According to HISS, the PdSc3Ge3 (100) surface in C2/m (film thickness 9.5 Å) (remark: doubtful: it includes the strain energy of another functional's geometry) has a surface energy of 1.57 J/m². According to DFT (PBEsol), the LiPoO2Br (001) surface in P2_1/m (film thickness 14.4 Å) has a surface energy of 0.79 J/m². According to HISS+SOC, the PdBaP (11-20) surface in P6_3/mmc (film thickness 4.2 Å) (remark: doubtful: it includes the strain energy of another functional's geometry) has a surface energy of 0.77 J/m². According to MACE-MPA-0 (machine-learned potential), the Cu2NpGe2 (100) surface in I4/mmm (film thickness 6.0 Å) has a surface energy of 1.33 J/m². At the PET-MAD-S 1.6+D3(BJ) (machine-learned potential) level, the (010) surface of RbHS in P21/m (10.1 Å film) shows a surface energy of 0.33 J/m². According to r2SCAN meta-GGA, the Ni2PdCo (11-20) surface in P-6m2 (film thickness 3.8 Å) (remark: doubtful: it includes the strain energy of another functional's geometry) has a surface energy of 2.07 J/m². At the r2SCAN meta-GGA level, the Ga2In4Sr3 (010) surface in C2/m (film thickness 9.7 Å) shows a surface energy of 0.75 J/m². According to r2SCAN meta-GGA, the GaAu2BaGe (100) surface in P4/nmm (film thickness 9.2 Å) has a surface energy of 0.77 J/m². At the DFT (PBEsol) level, the AgMgF4 (001) surface in P2_1/c (film thickness 8.1 Å) shows a surface energy of 0.49 J/m². At the vdW-DF-C09 level, the CuPdHf (110) surface in P4/mmm (film thickness 7.1 Å) (remark: doubtful: it includes the strain energy of another functional's geometry) shows a surface energy of 2.10 J/m². According to DFT (PBEsol), the (100) surface of Hf2TaSi2 in P4/mbm (16.9 Å film) has a surface energy of 2.88 J/m². According to MEAM (force field), the L10 NiCo (110) surface (film thickness 5.1 Å) has a surface energy of 1.98 J/m².